Within r2SCAN+U, CoCrO4H2 in P-3m1 is found to have a mean Bader atomic volume of cobalt of 7.6 Å3, a mean Bader atomic volume of chromium of 7.5 Å3, a mean Bader atomic volume of oxygen of 11.7 Å3 and a mean Bader atomic volume of hydrogen of 1.2 Å3.

La₃Ru₃Zn in P2₁/m was studied in r2SCAN, where its mean Bader atomic volume of lanthanum equals 22.7 Å3, its mean Bader atomic volume of ruthenium equals 23.7 Å3 and its mean Bader atomic volume of zinc equals 17.8 Å3.

VMnSi4 in C2/m was studied in r2SCAN, where its mean Bader atomic volume of vanadium equals 9.4 Å3, its mean Bader atomic volume of manganese equals 10.8 Å3 and its mean Bader atomic volume of silicon equals 12.9 Å3.

Within r2SCAN+U, CuFe₅O₂₄P₆ in R3 is found to have a mean Bader atomic volume of copper of 7.8 Å3, a mean Bader atomic volume of iron of 7.9 Å3, a mean Bader atomic volume of phosphorus of 2.8 Å3 and a mean Bader atomic volume of oxygen of 14.8 Å3.

GeS₄Sr₂ in Pnma was studied in r2SCAN+rVV10, where its mean Bader atomic volume of strontium equals 19.7 Å3, its mean Bader atomic volume of germanium equals 13.1 Å3 and its mean Bader atomic volume of sulfur equals 36.2 Å3.

Within r2SCAN+rVV10, Cl₅CsLaLi in C2/c is found to have a mean Bader atomic volume of cesium of 39.3 Å3, a mean Bader atomic volume of lithium of 3.9 Å3, a mean Bader atomic volume of lanthanum of 20.7 Å3 and a mean Bader atomic volume of chlorine of 38.1 Å3.

Mg₄Pd₂Y₅ in Pbam was studied in r2SCAN, where its mean Bader atomic volume of yttrium equals 21.0 Å3, its mean Bader atomic volume of magnesium equals 24.4 Å3 and its mean Bader atomic volume of palladium equals 37.7 Å3.

PRbSe₃Te in C2/m was studied in r2SCAN+rVV10, where its mean Bader atomic volume of rubidium equals 27.3 Å3, its mean Bader atomic volume of phosphorus equals 14.6 Å3, its mean Bader atomic volume of tellurium equals 36.1 Å3 and its mean Bader atomic volume of selenium equals 32.3 Å3.

Within r2SCAN, AlBa₃Sn₃ in C2/m is found to have a mean Bader atomic volume of barium of 31.9 Å3, a mean Bader atomic volume of aluminum of 21.7 Å3 and a mean Bader atomic volume of tin of 44.9 Å3.

Within r2SCAN, alpha-Ta5Si3 in I4/mcm is found to have a mean Bader atomic volume of tantalum of 15.3 Å3 and a mean Bader atomic volume of silicon of 16.5 Å3.

Within r2SCAN, Ga₄Ru₄Sr₃ in I-43m is found to have a mean Bader atomic volume of strontium of 19.6 Å3, a mean Bader atomic volume of ruthenium of 21.7 Å3 and a mean Bader atomic volume of gallium of 22.3 Å3.

CaMgSi2 in Pnma was studied in r2SCAN, where its mean Bader atomic volume of calcium equals 14.7 Å3, its mean Bader atomic volume of magnesium equals 6.9 Å3 and its mean Bader atomic volume of silicon equals 31.3 Å3.

Within r2SCAN, Cr₂InKO₈ in R-3 is found to have a mean Bader atomic volume of potassium of 19.6 Å3, a mean Bader atomic volume of indium of 11.4 Å3, a mean Bader atomic volume of chromium of 7.2 Å3 and a mean Bader atomic volume of oxygen of 15.8 Å3.

BaAuZn in C2/m was studied in r2SCAN, where its mean Bader atomic volume of barium equals 28.6 Å3, its mean Bader atomic volume of gold equals 30.9 Å3 and its mean Bader atomic volume of zinc equals 22.8 Å3.

Within r2SCAN+rVV10, C₈H₃ClN₃OS₄ in Pna2₁ is found to have a mean Bader atomic volume of carbon of 9.2 Å3, a mean Bader atomic volume of hydrogen of 6.1 Å3, a mean Bader atomic volume of oxygen of 16.6 Å3, a mean Bader atomic volume of nitrogen of 17.0 Å3, a mean Bader atomic volume of sulfur of 22.4 Å3 and a mean Bader atomic volume of chlorine of 29.8 Å3.

AlGa₂V₃ in Cmmm was studied in r2SCAN, where its mean Bader atomic volume of vanadium equals 12.5 Å3, its mean Bader atomic volume of gallium equals 18.1 Å3 and its mean Bader atomic volume of aluminum equals 12.9 Å3.

Tl2CoNp3O12 in P-1 was studied in r2SCAN+U, where its mean Bader atomic volume of thallium equals 35.1 Å3, its mean Bader atomic volume of cobalt equals 7.8 Å3, its mean Bader atomic volume of neptunium equals 14.1 Å3 and its mean Bader atomic volume of oxygen equals 15.6 Å3.

Within r2SCAN, Nb₂Pd₆Pt in C2/m is found to have a mean Bader atomic volume of niobium of 12.7 Å3, a mean Bader atomic volume of palladium of 15.9 Å3 and a mean Bader atomic volume of platinum of 17.7 Å3.

SSeSn₃Te in P2₁/m was studied in r2SCAN+rVV10, where its mean Bader atomic volume of tin equals 25.4 Å3, its mean Bader atomic volume of tellurium equals 38.7 Å3, its mean Bader atomic volume of selenium equals 30.2 Å3 and its mean Bader atomic volume of sulfur equals 25.1 Å3.

Within r2SCAN, CoSiV in F-43m is found to have a mean Bader atomic volume of vanadium of 9.8 Å3, a mean Bader atomic volume of cobalt of 14.2 Å3 and a mean Bader atomic volume of silicon of 14.9 Å3.

BiO₅Ra₂Rb in Immm was studied in r2SCAN, where its mean Bader atomic volume of rubidium equals 27.6 Å3, its mean Bader atomic volume of radium equals 28.7 Å3, its mean Bader atomic volume of bismuth equals 12.8 Å3 and its mean Bader atomic volume of oxygen equals 16.6 Å3.

Ga₃NbNi₁₂ in P4/mmm was studied in r2SCAN, where its mean Bader atomic volume of niobium equals 11.9 Å3, its mean Bader atomic volume of nickel equals 11.3 Å3 and its mean Bader atomic volume of gallium equals 11.1 Å3.

Within r2SCAN+U, BaCu3Rh4O12 in Im-3 is found to have a mean Bader atomic volume of barium of 18.0 Å3, a mean Bader atomic volume of copper of 9.5 Å3, a mean Bader atomic volume of rhodium of 10.8 Å3 and a mean Bader atomic volume of oxygen of 10.2 Å3.

Within r2SCAN, Co₂La₈Rh₃ in C2/m is found to have a mean Bader atomic volume of lanthanum of 29.4 Å3, a mean Bader atomic volume of cobalt of 25.7 Å3 and a mean Bader atomic volume of rhodium of 31.2 Å3.